Simulation summary

We ran DFT-LDA on trigonal Al1 Ge1 K1 O4 in No. 159 and found that its theoretical largest energy gap near the Fermi level is 3.635 eV and its theoretical electronic gap between occupied and empty levels is 3.635 eV.

When the (11-20) surface plane of rhombohedral ordered In0.5Al0.5P0.5Sb0.5 in No. 160 (8.5 Å thick layer) is calculated with PBEsol+D3(BJ), the theoretical E_gap is 1.13 eV.

We ran HSE06 hybrid DFT on a neutral Al-on-P antisite (next to 3 Al and 1 In) in InAl4P3As2 in R3m (40-atom cell) (remark: doubtful) and found that its theoretical largest energy gap near the Fermi level is 0.463 eV, its total spin moment ms of the cell is 0.500 μ_B and its maximum local spin moment is 0.053 μ_B.

We ran r2SCAN+D3(BJ) on monoclinic Bi1 Sb3 Se6 in No. 8 and found that its unit-cell parameter a is 19.52 Å, its cell length b is 4.051 Å, its lattice constant c is 7.035 Å, its ρ is 6.302 g/cm^3, its average nearest-neighbor distance is 2.801 Å and its lattice angle β of the conventional cell is 96.92 degrees.